Simulation summary

At the r2SCAN+rVV10 level, the etch step *Zn + *SH + HBr(g) → *Zn-Br + H2S(g) (HBr turning SH into H2S) on zinc-blende ZnS(110), with one H2S for each top Zn, a third of them split into SH and H (periodic surface cell, 1.22 nm² in area) (remark: not checked against measurements; a barrierless path may exist; the product is barely a minimum; the reference surface relaxed to a lower form; the saddle covers only part of the step) shows an Ea,rev (from the adsorbed products) of 0.01 eV.
At the rev-vdW-DF2 level, the bond-breaking step that turns adsorbed AlClF2 into adsorbed AlF2 plus chlorine adatom on Al/Ir-terminated IrAl(110) (remark: this method puts whole depositions too far uphill) shows a ΔEr (each adsorbed species calculated separately) of 0.07 eV.
According to r2SCAN+rVV10, the reaction HfCp(OMe)3 → C8H13HfO3* + H* (by C-H scission, with the H going to the surface's N; HfCp(OMe)3 = (cyclopentadienyl)trimethoxohafnium) on bare (100) face of TiN (1.16 nm² of surface per supercell) (remark: this method missed its lab check on barriers; crowded by its periodic images) has an energy barrier with respect to the adsorbed state of 1.16 eV and a ΔE‡ relative to the separated reactants of -2.25 eV.
According to r2SCAN with half a core hole, an O atom (of a hydroxyl; neighbours Zn at 1.96 Å (which has 4 O), Zn at 2.03 Å (5 O), Zn at 2.07 Å (5 O); H at 1.017 Å; 1.02 Å from the defect) at interstitial H (charge +1; as a hydroxyl; nearest metals Zn at 2.2 Å, Zn at 2.4 Å, Zn at 2.5 Å, In at 2.6 Å and In at 2.7 Å) in amorphous indium zinc oxide with an atomic In:Zn ratio of 1:1 (1 eV smearing, energy calibration from the experimental ZnO peak position) (remark: not checked against measurements; a learned potential made the glass; includes a lasting rearrangement of the glass) has a maximum cross-section σ_max of the 1st of 3 O K-edge absorption peaks of 0.66 Mb, a X-ray absorption cross-section σ at the 2nd of 3 O K-edge peaks of 1.28 Mb and an O K-edge NEXAFS cross section at the 3rd of 3 maxima of 1.31 Mb.
At the HSE06 + Boltzmann transport with a constant mean free path level, PbNbS2 (P6_3/mmc) (relaxed using the r2SCAN functional) (remark: not checked against measurements) shows a transverse orbital magnetoresistance Δρ/ρ at Bλ = 100 T nm (averaged over three axes) of 1.1 %, a transverse orbital magnetoresistance Δρ/ρ at Bλ = 1000 T nm (averaged over three axes) of 19 %, a longitudinal orbital magnetoresistance Δρ/ρ at Bℓ = 100 T nm, averaged over three axes of 0.52 % and a longitudinal orbital magnetoresistance Δρ/ρ at Bℓ = 1000 T nm, averaged over three axes of 5.4 %.
At the ωB97M-V//r2SCAN+rVV10 level, the reaction O-H* + Hf(NMe2)4 → O-Hf(NMe2)3* + HNMe2 (Hf(NMe2)4 = tetrakis(dimethylamido)hafnium) on hydroxylated monoclinic ZrO2(-111), with 4.5 bridging OH per nm² (1.33 nm² cell) (remark: not checked against measurements) shows a reaction energy including product desorption, relative to the separated reactants of -3.40 eV.
At the transition-state theory on optB88-vdW//r2SCAN+rVV10 level, the reaction O-H* + Hf(NO3)4 → O-Hf(NO3)3* + HNO3 at a full inhibitor layer of bis(dimethylamino)dimethylsilane (bound by SiMe2(NMe2)2 + H* → SiC4H12N* + C2H7N; 2.1 per nm²) on amorphous SiO2 with 4.1 OH/nm² (1.45 nm² surface unit cell, gas-phase pressure of 10 Pa) (remark: not checked against measurements; from a constrained structure, not a true saddle; one patch of a glass that a learned potential made; the slab has a lower form; with estimated vibrations) shows a log10 of the site-normalised net rate (s⁻¹) at 150 °C, parallel reactions not considered of -4.0, a log10 of the site-normalised net rate (s⁻¹) at 250 °C, parallel reactions not considered of -3.6 and a log10 of the site-normalised net rate (s⁻¹) at 350 °C, parallel reactions not considered of -3.3.
At the HSE06 (partly with r2SCAN force constants) + T-matrix and Boltzmann transport level, aluminum-site cadmium (Cd_{Al}) in sapphire (Al2O3) (charge state -1, free-carrier scattering neglected, defect concentration 1 × 10²⁰ cm⁻³) (remark: the same calculation in r2SCAN missed its lab check on dopants that give free carriers; the defect's scattering is probably a little low) shows a mode-averaged phonon-defect scattering rate at 2 THz with only the interatomic force constants (IFCs) perturbed of 0.39 ns⁻¹, a mode-averaged phonon-defect scattering rate at 3 THz with only the interatomic force constants (IFCs) perturbed of 2.1 ns⁻¹, a mode-averaged phonon-defect scattering rate at 4 THz with only the interatomic force constants (IFCs) perturbed of 7.7 ns⁻¹, a mode-averaged phonon-defect scattering rate at 6 THz with only the interatomic force constants (IFCs) perturbed of 92 ns⁻¹, a mode-averaged phonon-defect scattering rate at 8 THz with only the interatomic force constants (IFCs) perturbed of 110 ns⁻¹ and a mode-averaged phonon-defect scattering rate at 12 THz with only the interatomic force constants (IFCs) perturbed of 150 ns⁻¹.
According to r2SCAN + defect scattering theory, substitutional boron (B_{Ta}) in Ta (Im-3m) has a specific residual resistivity (dilute limit) of 5.99 μΩ cm per at.%.
According to transition-state theory on optB88-vdW//r2SCAN+rVV10, the reaction MoO2Cl2 → MoO2Cl* + Cl* at a full inhibitor layer of aniline (bound by aniline → C6H6N* + ½ H2; 2.6 per nm²), less one molecule per cell, on clean Mo(110) surface (1.54 nm² surface unit cell, gas-phase pressure of 10 Pa) (remark: not checked against measurements; the product can fall back, so it assumes a further step that takes 1 s; with estimated vibrations) has a log10 of the site-normalised net rate (s⁻¹) at 250 °C, parallel reactions not considered of -1.3, a log10 of the site-normalised net rate (s⁻¹) at 400 °C, parallel reactions not considered of -1.0 and a log10 of the site-normalised net rate (s⁻¹) at 550 °C, parallel reactions not considered of -0.8.
According to DD-PBE0 on HSE06 geometries, the nitrogen-nitrogen pair (N_{O}–N_{O}) in ZnO (charge -1, spin 1/2, about Cs symmetry, nucleus: Zn with 1 N at 1.93 Å and 3 O at 2.00 to 2.01 Å, 1.93 Å from the atom with the most spin, mean of 2 alike) has a zinc-67 nuclear quadrupole coupling constant (NQCC) of -20.6 MHz and a net unpaired spin inside the atomic Voronoi polyhedron of 0.003 electrons.
At the HSE06 on r2SCAN+rVV10 geometries level, a free-standing (001) slab of polar orthorhombic (Pca21) Hf0.5Zr0.5O2 with 8 cation layers (c as the polar axis, Hf layers alternating with Zr layers, 26 Å² surface cell with 1 H⁺ bound to the negative side and 1 OH⁻ to the positive side) (remark: not checked against measurements; sensitive to the arrangement of H) shows a vacuum-level shift on going from the negatively to the positively polarised face of 0.39 eV.